Simulation summary

We ran PBE+D3(BJ) on a sheet of LaScTe3 (P3m1) (1 layer) and found that its mean nearest-neighbour (NN) spacing is 2.877 Å, its thickness t measured between outermost atomic centres is 7.425 Å and its a is 4.551 Å.
When SnCuAg2(010) (P2_1/m, no. 11) (4.6 Å film) is calculated with DFT (PBEsol), the mean nearest-neighbour (NN) spacing is 2.707 Å, the film thickness measured between the outermost atomic centers is 2.440 Å and the min. internuclear distance is 2.627 Å.